First-principles data

pristine monoclinic WO3(001), ligand transfer O* + SOCl2 → O-SOCl* + Cl*, which hands Cl to a top W atom (originally bonded to 5 O), 1.08 nm² cell by RPBE//r2SCAN+rVV10 (remark: not checked against measurements; other bonds change too) → energy barrier for the back reaction 0.15 eV
Br-terminated Si(100)-(2×1), one Br per dimer atom, etch step (*Si)2(*SiBr)SiBr + Br2(g) → (*Si)2SiBr2 + *SiBr2 (Br2 breaking the Si-Si dimer bond), 1.18 nm² cell by RPBE//r2SCAN+rVV10 (remark: r2SCAN+rVV10 missed its lab check on barriers; a ligand bridges two atoms, which the equation doesn't show; a lower path may exist) → energy barrier for the back reaction -0.10 eV
V_O near the a-HfO2/a-InGaZnO4 interface, 6.7 Å into the amorphous InGaZnO4 from interface 2, total charge 0, reaction: the O vacancy + H2 → 2 H on its cations by r²SCAN (remark: one path at one site in one model; may include a change elsewhere in the stack; the products have a lower arrangement; not checked against measurements) → barrier height for the reverse reaction 1.13 eV
aminated monoclinic HfO2(001), with 3.8 bridging NH2 and 3.8 bridging OH per nm², etch step *Hf + *OH + HCl(g) + H2O(g) → *Hf-Cl + H2O(g) + H2O(g) (HCl turning OH into H2O, with H2O as the proton's relay), 1.06 nm² cell by HSE06-D3(BJ)//r2SCAN+rVV10 (remark: not checked against measurements; a barrierless path may exist; other bonds change too; the surface is metastable, as it has a lower form) → Ea,rev (from the adsorbed products) 1.16 eV, overall barrier including desorption (largest rise from any state to a later one) 2.51 eV
Si dangling bond with mixed back-bonding (two C, one N) near nitrided-SiO2-covered 4H-SiC(11-20), 0.6 Å into the 4H-SiC from interface 1, total charge 0, reaction: Si-H → bare Si + H on a nearby anion by r²SCAN (remark: one path at one site in one model; the products have a lower arrangement; the same calculation in HSE06 missed its lab check) → barrier height for the reverse reaction 0.66 eV, reaction energy (negative = exothermic) 2.19 eV
amorphous SiO2 with 4.1 OH per nm², etch step (*O)3Si(OH) + HF(g) + NH3(g) → (*O)2SiF(OH) + *OH + NH3(g) (HF breaking the Si-O back bond, with NH3 as the proton's relay), at a site where one Si atom starts bonded to O at 1.60, O at 1.63, O at 1.64, O at 1.64 Å, 1.45 nm² cell by HSE06-D3(BJ)//r2SCAN+rVV10 (remark: r2SCAN+rVV10 missed its lab check on barriers; a higher saddle may lie on the way; one patch of a glass that a learned potential made; one site of one small amorphous model; the saddle covers only a later part of the step; the saddle covers only part of the step; the surface is metastable, as it has a lower form) → Ea,rev (from the adsorbed products) 0.58 eV
Si(001)-(2×1), bare except at the reaction site, reaction H* + H* → H2(g) (recombinative desorption) at facing atoms of two dimer rows (Si-H and Ge-H), 2.36 nm² cell by HSE06-D3(BJ)//r2SCAN+rVV10 (remark: r2SCAN+rVV10 missed its lab check on barriers; a bare dimer is flat rather than buckled in some state; a spin crossing wasn't calculated; a state with two lone dangling bonds may have a lower, spin-polarized form; its electronic state is in doubt) → activation energy of the reverse reaction starting from the adsorbed products 0.46 eV
O vacancy near an interface of the HfO2/SiO2/Si(001) stack, 0.7 Å into the amorphous SiO2 from interface 1, the upper (001) face of Si against SiO2, total charge 0, reaction: Si-Si + HF → Si-F + H-Si by r²SCAN (remark: one path at one site in one model; an end point may not be fully relaxed; not checked against measurements) → barrier height for the reverse reaction 2.80 eV
V_O near the a-SiO2/a-InGaZnO4 interface, 3.1 Å into the amorphous InGaZnO4 from interface 2, total charge 0, reaction: the O vacancy + H2 → 2 H on its cations by HISS (remark: one path at one site in one model; an end point may not be fully relaxed; more than one step, with one saddle converged; the path dips below its end; not checked against measurements) → barrier height for the reverse reaction 1.20 eV
a Si dangling bond (backed by two O and one Si) near the interface of SiO2 on Si(110), 1.4 Å into the amorphous SiO2 from interface 1, total charge 0, reaction: Si-H + HF → Si-F + H2 by HISS (remark: one path at one site in one model; the products have a lower arrangement; not checked against measurements) → barrier height for the reverse reaction 2.25 eV, reaction energy (negative = exothermic) -0.59 eV
trivalent silicon defect (neighbors: 2 Ge + 1 Si) near the interface of Si-lattice-matched strained Si0.75Ge0.25(001) with a HfO2-on-SiO2 dielectric, 0.6 Å into the Si0.75Ge0.25 from interface 4, the lower (001) face of Si0.75Ge0.25 against SiO2, total charge 0, reaction: Si-H + NH3 → Si-NH2 + H2 by r2SCAN+rVV10 (remark: one path at one site in one model; the bonds that change differ from those named; an end point may not be fully relaxed; more than one step, with one saddle converged; the path dips below its end; not checked against measurements) → barrier height for the reverse reaction 0.91 eV
regular O atom near the amorphous Al2O3/bixbyite In2O3(001) interface, 3.1 Å into the amorphous Al2O3 from interface 2, total charge +1, reaction: O-H → H on another O, sought towards the channel's middle by HISS (remark: one path at one site in one model; may include a change elsewhere in the stack; the products have a lower arrangement; not checked against measurements) → barrier height for the reverse reaction 0.71 eV, reaction energy (negative = exothermic) 0.02 eV
otherwise clean GaN(10-10) surface, reaction CH3* + H* → CH2* + H2(g) (elimination from an adsorbed fragment; the group's H leaves with the other site's H) at two bonded surface atoms (Ga-CH3 and N-H), 1.32 nm² cell by rev-vdW-DF2//r2SCAN+rVV10 (remark: not checked against measurements; other bonds change too) → activation energy of the reverse reaction starting from the adsorbed products 1.90 eV
Ge(100)-(2×1):H with one H per dimer atom, etch step (*Ge)GeF3 + HF(g) → *GeH + GeF4(g) (HF breaking the last Ge-Ge back bond; once the site has reacted with 2 HF), 1.28 nm² cell by RPBE//r2SCAN+rVV10 (remark: r2SCAN+rVV10 missed its lab check on barriers; a lower path may exist; may include the relief of strain in an etched pit) → reverse barrier height measured from the adsorbed product state 1.16 eV
bare (100) surface of MgO, etch step *MgBr + HBr(g) → *MgBr-Br + H (on 1 O) (HBr splitting its H-Br bond; once the site has reacted with 1 HBr), 1.41 nm² cell by RPBE//r2SCAN+rVV10 (remark: not checked against measurements; a barrierless path may exist; a lower path may exist; the product isn't quite the equation's) → reverse activation barrier measured from an intermediate state 0.73 eV
near-interface regular oxygen atom, a-Al2O3 on a-InGa3Zn2O8, 6.5 Å into the amorphous InGa3Zn2O8 from interface 2, total charge +1, reaction: O-H → H on another O, sought towards the channel's middle by HSE06 (remark: one path at one site in one model; not checked against measurements) → barrier height for the reverse reaction 0.40 eV
amorphous Si3N4 with 4.3 NH2 and 4.3 NH per nm², etch step (*N)2(*NH)Si(NH2) + HF(g) → (*N)2SiF(NH2)···*NH2 (HF adding across the Si-N back bond (to *NH)), at the Si that starts bonded to N at 1.71, N at 1.71, N at 1.81 and N at 1.85 Å, 1.16 nm² cell by r2SCAN+rVV10 (remark: this method missed its lab check on barriers; a lower path may exist; its edge-sharing tetrahedra may be unusually reactive; one patch of a glass that a learned potential made; one site of one small amorphous model; other bonds change too; the surface is metastable, as it has a lower form) → energy barrier for the reverse reaction 3.62 eV
regular Al-O bond near the interface of Al2O3 on As-terminated In0.5Ga0.5As(001), 1.0 Å into the amorphous Al2O3 from interface 1, the upper As-terminated (001) face of In0.5Ga0.5As against Al2O3, total charge 0, reaction: Al-O + H2O → Al-OH + H-O by RPBE (remark: one path at one site in one model; the bonds that change differ from those named; not checked against measurements) → barrier height for the reverse reaction 2.46 eV
regular In–O bond near the interface between amorphous InGaZnO4 and amorphous Al2O3 on top of it, 3.3 Å into the amorphous InGaZnO4 from interface 2, total charge 0, reaction: In-O + H2O → In-OH + H-O by HISS (remark: one path at one site in one model; may include a change elsewhere in the stack; the products have a lower arrangement; not checked against measurements) → barrier height for the reverse reaction 0.09 eV, reaction energy (negative = exothermic) 0.41 eV
clean rutile SnO2(110) surface, etch step CHF3(g) → CF2 (near the surface, with no covalent bond to it) + F (on 1 Sn) + H (on 1 O) (CHF3 breaking its C-F bond), 1.29 nm² cell by rev-vdW-DF2//r2SCAN+rVV10 (remark: not checked against measurements; sensitive to the slab's thickness; the product is barely a minimum) → energy barrier for the reverse reaction 0.00 eV
adsorbate-free Ru(0001), reaction SiCl4 → SiCl3* + Cl* (dissociative adsorption), 1.01 nm² cell by rev-vdW-DF2//r2SCAN+rVV10 (remark: r2SCAN+rVV10 missed its lab check on barriers; other bonds change too) → activation energy for the back reaction 2.73 eV
a Si dangling bond (backed by two Si and one O) near the interface of HfO2 on Si(001), 0.4 Å into the Si from interface 1, the upper (001) face of Si against HfO2, total charge 0, reaction: Si• + HF → Si-F + H by HSE06 (remark: one path at one site in one model; the released atom ends up bonded, not free; an end point may not be fully relaxed; more than one step, with one saddle converged; not checked against measurements) → barrier height for the reverse reaction 1.24 eV
•Ga≡As3 defect near the HfO2/GaAs(110) interface, 1.0 Å into the GaAs from interface 1, the upper (110) face of GaAs against HfO2, total charge 0, reaction: Ga• + H2 → Ga-H + H by r²SCAN (remark: one path at one site in one model; the H2 is bound to the site; the released atom ends up bonded, not free; the products have a lower arrangement; not checked against measurements) → barrier height for the reverse reaction 0.41 eV, reaction energy (negative = exothermic) 0.31 eV
V_O near the a-Al2O3/a-SiO2 interface, 1.2 Å into the amorphous Al2O3 from interface 1, total charge +2, reaction: H in the O vacancy + H on a nearby anion → the vacancy + H2 by HISS (remark: one path at one site in one model; more than one step, with one saddle converged; not checked against measurements) → barrier height for the reverse reaction 0.53 eV